Computed values

* Pm-3m CuAu3(110) covered by P6_3/mcm Hf5Al3N(10-10): r²SCAN+rVV10 separation work 4.04 J/m2, shortest distance across the interface 2.50 angstrom, ΔΦ (Hf5Al3N relative to CuAu3) -0.17 eV
* RuAl(110) on La2SiO5(−101) (X1 oxyorthosilicate structure): r²SCAN+rVV10 interfacial spacing d 2.20 angstrom
* R-3m Ba2NF(10-14) covered by Fm-3m Rh(100): r²SCAN+rVV10 (remark: this method failed a lab check: work of separation) separation work 2.01 J/m2
* I222 Ag2BaSnSe4(100) covered by P6_3/m Si3N4(10-10): r²SCAN+rVV10 separation work 1.25 J/m2, shortest distance across the interface 1.84 angstrom, interface dipole barrier 1.69 eV
* R-3m RbSmSe2(10-14) covered by C2/m CuAl(11-2): r²SCAN+rVV10 shortest distance across the interface 2.37 angstrom, interface dipole barrier 1.19 eV
* Cm ScAl3N4(010) [wurtzite (11-20)] covered by P-3m1 Sb2Te(0001): r²SCAN+rVV10 (remark: this method failed a lab check: work of separation) separation work 0.56 J/m2
* Fm-3m TaN(100) on a P4_2/nmc ZrO2(001) substrate: r²SCAN+rVV10 with HSE06 band edges (remark: this method failed a lab check: a barrier's change between two metals on one substrate) E_c − E_F at the interface 0.80 eV, E_F − E_v at the interface 4.89 eV
* junction between In0.3125Al0.6875P and Al0.125Ga0.875As on a (001) AlAs substrate: HSE06+SOC electron barrier from In0.3125Al0.6875P into Al0.125Ga0.875As 0.060 eV, hole barrier from In0.3125Al0.6875P into Al0.125Ga0.875As -0.711 eV, theoretical band gap of In0.3125Al0.6875P 2.060 eV, theoretical band gap of Al0.125Ga0.875As 1.409 eV
* P6_3/mmc MoS2(0001) on an I-42d AgAlS2(101) substrate: r²SCAN+rVV10 with HSE06 band edges hole barrier from MoS2 into AgAlS2 0.47 eV, electron barrier from AgAlS2 into MoS2 -1.27 eV
* Fddd RuAl2(111) on a F-43m YPtSb(110) substrate: r²SCAN+rVV10 with HSE06 band edges hole barrier from RuAl2 into YPtSb 0.10 eV, electron barrier from YPtSb into RuAl2 0.06 eV
* I4/mmm CaO2(001) on P-4m2 HgCdTe2(001) [zincblende (100)]: r²SCAN+rVV10 separation work 0.33 J/m2, shortest distance across the interface 2.72 angstrom, interface dipole barrier -0.01 eV
* Ir2Si on Si(111), with B segregated at the interface: r²SCAN with HSE06 band edges (remark: this method failed its lab check) E_c − E_F at the interface 0.85 eV, E_F − E_v at the interface 0.27 eV
* TiAl2 on Ga2AsP(001): r²SCAN interface energy 0.79 J/m2
* Te-on-As substitutional defect at the interface of Al0.5Ga0.5As on (001)-oriented GaAs, 0.78 × 10¹⁴ atoms per square centimeter: r²SCAN ΔE_seg (GaAs bulk → interface) 0.01 eV, ΔE_seg (Al0.5Ga0.5As bulk → interface) -0.04 eV
* Fm-3m ErSb(100) on a P6_3/mmc MoS2(0001) substrate: r²SCAN+rVV10 with HSE06 band edges (remark: this method failed a lab check: a barrier's change between two metals on one substrate; 4f levels left out) E_c − E_F at the interface 0.27 eV, E_F − E_v at the interface 1.17 eV
* Pm-3m Mg3NF3(100) on a Pm-3m CsHgF3(100) substrate: r²SCAN+rVV10 with HSE06 band edges hole barrier from Mg3NF3 into CsHgF3 1.34 eV, electron barrier from CsHgF3 into Mg3NF3 4.49 eV
* Pnma Sb2Se3(100) covered by I4_1/amd Sn(110): r²SCAN+rVV10 shortest distance across the interface 2.78 angstrom, interface dipole barrier 0.25 eV
* Rh(001) on MgWO4(010) (wolframite structure): r²SCAN+rVV10 (remark: this method failed a lab check: a work of adhesion's change between two substrates) ideal work of separation (W_sep) 1.00 J/m2, effective work of adhesion min(W_sep, 2γ_metal) 1.00 J/m2, Young contact angle θ_Y 132 deg
* I4/mmm In(001) on a Pnma Ca2GeO4(100) substrate: r²SCAN+rVV10 with HSE06 band edges (remark: this method failed a lab check: a barrier's change between two metals on one substrate) E_c − E_F at the interface 1.55 eV, E_F − E_v at the interface 3.90 eV
* Fdd2 Y3Ge5(001) covered by P4_2/mnm V8N(100): r²SCAN+rVV10 separation work 3.66 J/m2, shortest distance across the interface 2.43 angstrom, ΔΦ (V8N relative to Y3Ge5) 0.51 eV
* P-3m1 MgBe2N2(10-11) on a Fm-3m CrN(100) substrate: r²SCAN+rVV10 with HSE06 band edges hole barrier from MgBe2N2 into CrN -0.92 eV, electron barrier from CrN into MgBe2N2 2.89 eV
* P42/mnm CrO2(100) on P-1 HfZrO4(110) [baddeleyite (110)]: r²SCAN+rVV10 with HSE06 band edges (remark: this method failed a lab check: a barrier's change between two metals on one substrate) E_c − E_F at the interface 3.92 eV, E_F − E_v at the interface 1.45 eV
* crystalline Au on amorphous Al2O3 with 2 O/nm² between them: r²SCAN (remark: a learned potential made the glass) vacuum WF of the gate electrode with the dielectric removed 5.966 eV, work of adhesion W_ad for rigid separation 1.337 J/m2
* Pm-3m PdCu3(110) on Ia-3 In2O3(110): r²SCAN+rVV10 shortest distance across the interface 1.90 angstrom, interface dipole barrier -0.14 eV
* Ge/Al0.1875Ga0.8125As0.75P0.25 on Ge(110): HSE06+SOC hole barrier from Ge into Al0.1875Ga0.8125As0.75P0.25 0.777 eV, theoretical band gap of Ge 0.716 eV, theoretical band gap of Al0.1875Ga0.8125As0.75P0.25 1.697 eV
* Pa-3 PdSb2(111) covered by Fd-3m LaRu2(111): r²SCAN+rVV10 separation work 2.74 J/m2, shortest distance across the interface 2.57 angstrom, ΔΦ (LaRu2 relative to PdSb2) -1.87 eV
* P6_3/mmc WS2(0001) covered by I4/mcm CuAl2(110): r²SCAN+rVV10 shortest distance across the interface 2.60 angstrom, interface dipole barrier -0.05 eV
* Pnma Sr3GeO(100) on F-43m NbFeSb(110): r²SCAN+rVV10 with HSE06 band edges hole barrier from Sr3GeO into NbFeSb 0.51 eV, electron barrier from NbFeSb into Sr3GeO -0.09 eV
* P-4m2 CdZnTe2(001) [zincblende (100)] covered by Pm-3m HfIr3(100): r²SCAN+rVV10 shortest distance across the interface 2.49 angstrom, interface dipole barrier 0.43 eV
* AuGa2 on Ge(110): r²SCAN interface energy 0.54 J/m2
* junction between CdS0.8125Se0.1875 and MgSe on a (001) InP substrate: HSE06+SOC electron barrier from CdS0.8125Se0.1875 into MgSe 1.234 eV, hole barrier from CdS0.8125Se0.1875 into MgSe 0.384 eV, theoretical band gap of CdS0.8125Se0.1875 1.905 eV, theoretical band gap of MgSe 3.524 eV
* Nb3Ir on Cd2SeTe(001): r²SCAN with HSE06 band edges (remark: this method failed its lab check) E_c − E_F at the interface -0.03 eV, E_F − E_v at the interface 1.12 eV